According to transition-state theory on r2SCAN+rVV10, the reaction PH3(g) → PH2* + H* (dissociative adsorption; PH2 goes to the Si atom and H to the Ge atom) at two bonded surface atoms (bare Si and bare Ge) on Si(110) surface with all other surface sites capped by H (1.25 nm² cell) (remark: this method missed its lab check on barriers) has a log10 of the gas-surface reaction rate in s⁻¹ per free site at a reactant gas pressure of 1 Torr and 400 °C of 4.7, a log10 of the gas-surface reaction rate in s⁻¹ per free site at a reactant gas pressure of 1 Torr and 600 °C of 4.2, a log10 of the gas-surface reaction rate in s⁻¹ per free site at a reactant gas pressure of 1 Torr and 800 °C of 3.9, a log10 of the gas-surface reaction rate in s⁻¹ per free site at a reactant gas pressure of 1 Torr and 1000 °C of 3.7, a log10(k/s⁻¹) from the adsorbed state at 400 °C of 7.9 and a log10(k/s⁻¹) from the adsorbed state at 600 °C of 9.0.